Simulation summary

crystal, symmetry, system, method, remark, result
Cr3W3Ge2, R32, -, r2SCAN, -, density of states N(E) averaged over approximately E_F ± 0.2 eV 0.619 states/eV per atom
ErCoC, P42/mmc, "+1.6% uniaxial strain along [100], other dimensions held", HSE06, -, density of states N(E) averaged over approximately E_F ± 0.2 eV 0.205 states/eV per atom; spin polarisation in the vicinity of the Fermi level 28.06 %; maximum local spin moment 2.973 μ_B
SrMg2Cd6, Immm, -, PBEsol, doubtful, density of states N(E) averaged over approximately E_F ± 0.2 eV 0.314 states/eV per atom
HfTa2SiC4, P3m1, on the lattice of HfTi2SiC4, PBEsol, -, density of states N(E) averaged over approximately E_F ± 0.2 eV 0.186 states/eV per atom
Ni2Co4Al3, P-3m1, -, PBEsol, -, density of states N(E) averaged over approximately E_F ± 0.2 eV 1.214 states/eV per atom; spin polarisation in the vicinity of the Fermi level -62.60 %; arithmetic mean of the Voigt and Reuss shear moduli 49.47 GPa; isotropic Young's modulus in the Voigt–Reuss–Hill (VRH) scheme 136.3 GPa; elastic stiffness constant C11 336.8 GPa; elastic stiffness constant C12 125.3 GPa
Mo2VN, P63/mmc, -, r2SCAN, -, density of states N(E) averaged over approximately E_F ± 0.2 eV 0.761 states/eV per atom
BaNbB4, P6/mmm, on the lattice of CaNbB4, TM, -, density of states N(E) averaged over approximately E_F ± 0.2 eV 0.351 states/eV per atom
MnFeZn2, I4/mmm, at 3 GPa, HISS, -, density of states N(E) averaged over approximately E_F ± 0.2 eV 0.265 states/eV per atom; spin polarisation in the vicinity of the Fermi level -12.97 %; maximum local spin moment 4.216 μ_B
ZrAu3, Pmmn, -3% biaxial strain in the (010) plane, r2SCAN, -, density of states N(E) averaged over approximately E_F ± 0.2 eV 0.466 states/eV per atom; energy relative to the unstrained structure 18.16 meV per atom; average in-plane stress (tensile positive) -4.890 GPa
Ta4Au, Fmmm, "+1.6% biaxial strain in the (001) plane, other dimensions held", r2SCAN, -, density of states N(E) averaged over approximately E_F ± 0.2 eV 0.907 states/eV per atom; energy relative to the unstrained structure 11.56 meV per atom; average in-plane stress (tensile positive) 6.446 GPa
Ca2Cu3PdGe2P2, C2, -, r2SCAN, -, density of states N(E) averaged over approximately E_F ± 0.2 eV 0.259 states/eV per atom
L12 TiPt3, Pm-3m, +1% uniaxial strain along [001], rMS-RPBEl, doubtful, density of states N(E) averaged over approximately E_F ± 0.2 eV 0.360 states/eV per atom
FePd2Ni, P2/m, -, PBEsol, -, density of states N(E) averaged over approximately E_F ± 0.2 eV 0.989 states/eV per atom; ⟨v_F⟩ 2.979 10⁵ m/s; spin polarisation in the vicinity of the Fermi level -69.62 %; maximum local spin moment 2.987 μ_B
Ag6CdGa, P4/mmm, on the lattice of Ag6ZnGa, LDA (VWN), -, density of states N(E) averaged over approximately E_F ± 0.2 eV 0.311 states/eV per atom
Ti4Ga3Al, Pmm2, -, r2SCAN, -, density of states N(E) averaged over approximately E_F ± 0.2 eV 0.701 states/eV per atom
AuPTe, Cm, -2.4% uniaxial strain along [010], HSE06, -, density of states N(E) averaged over approximately E_F ± 0.2 eV 0.215 states/eV per atom
NbMoN2, R-3m, at 12 GPa, PBEsol, -, density of states N(E) averaged over approximately E_F ± 0.2 eV 0.608 states/eV per atom; ⟨v_F⟩ 5.773 10⁵ m/s
Pd2Ge, I4/mmm, -, MS2, -, density of states N(E) averaged over approximately E_F ± 0.2 eV 0.292 states/eV per atom; ⟨v_F⟩ 9.168 10⁵ m/s; structural energy difference relative to the P-62m form 132.9 meV per atom
NiAg4Cu3, C2/m, on the lattice of Ag4PtCu3, r2SCAN, -, density of states N(E) averaged over approximately E_F ± 0.2 eV 0.312 states/eV per atom; maximum local spin moment 0.000 μ_B
TiW2Mn, P4/nmm, "+2.4% biaxial strain in the (001) plane, other dimensions held", vdW-DF, -, density of states N(E) averaged over approximately E_F ± 0.2 eV 0.614 states/eV per atom
LuAu2, P6/mmm, +1.2% uniaxial strain along [0001], r2SCAN+D4, -, density of states N(E) averaged over approximately E_F ± 0.2 eV 0.565 states/eV per atom; ⟨v_F⟩ 6.217 10⁵ m/s; energy relative to the unstrained structure 1.154 meV per atom; uniaxial stress σ (positive in tension) 1.382 GPa
Ta3Au, Cmmm, at 8 GPa, r2SCAN, -, density of states N(E) averaged over approximately E_F ± 0.2 eV 0.715 states/eV per atom; ⟨v_F⟩ 4.364 10⁵ m/s; arithmetic mean of the Voigt and Reuss shear moduli 67.93 GPa; isotropic Young's modulus in the Voigt–Reuss–Hill (VRH) scheme 186.0 GPa; VRH Poisson's ratio 0.369; longitudinal wave speed c_L in a polycrystal 4.263 km s⁻¹
PbGe3, P-4m2, +1% biaxial strain in the (110) plane, r2SCAN, -, density of states N(E) averaged over approximately E_F ± 0.2 eV 0.086 states/eV per atom; energy relative to the unstrained structure 1.354 meV per atom; average in-plane stress (tensile positive) 0.860 GPa
HfNbMnFe, F-43m, -, PBEsol+SOC, -, density of states N(E) averaged over approximately E_F ± 0.2 eV 0.459 states/eV per atom
BaRh3Zn2, P6/mmm, -, r2SCAN, "doubtful: the average over energy may be far from the value at the Fermi level itself, and can even change the other way", density of states N(E) averaged over approximately E_F ± 0.2 eV 0.965 states/eV per atom
MnVCo3Ni3, Amm2, -, r2SCAN, doubtful, density of states N(E) averaged over approximately E_F ± 0.2 eV 0.631 states/eV per atom; spin polarisation in the vicinity of the Fermi level -37.99 %; maximum local spin moment 3.396 μ_B
HfTi2Te6, P-31m, -1.2% biaxial strain in the (0001) plane, rev-vdW-DF2, "doubtful: the average over energy may be far from the value at the Fermi level itself, and can even change the other way", density of states N(E) averaged over approximately E_F ± 0.2 eV 0.489 states/eV per atom
Na2ScRuO6, Fm-3m, -, PBEsol, -, density of states N(E) averaged over approximately E_F ± 0.2 eV 0.322 states/eV per atom; arithmetic mean of the Voigt and Reuss shear moduli 70.99 GPa; isotropic Young's modulus in the Voigt–Reuss–Hill (VRH) scheme 183.6 GPa; elastic stiffness constant C11 324.6 GPa; elastic stiffness constant C12 59.57 GPa; elastic stiffness constant C44 45.47 GPa
RuNi2Pt2Pd, P4/mmm, "+2% biaxial strain in the (001) plane, other dimensions held", WC, -, density of states N(E) averaged over approximately E_F ± 0.2 eV 1.596 states/eV per atom; spin polarisation in the vicinity of the Fermi level -40.96 %; maximum local spin moment 0.605 μ_B
Nb2WMo4, Fmm2, at 2 GPa, MS-PBEl, -, density of states N(E) averaged over approximately E_F ± 0.2 eV 0.534 states/eV per atom
Sc3HfZn4, P4/mmm, -, HSE03+SOC, -, density of states N(E) averaged over approximately E_F ± 0.2 eV 0.606 states/eV per atom
Lu2PN2, I4/mmm, -, LDA, -, density of states N(E) averaged over approximately E_F ± 0.2 eV 0.388 states/eV per atom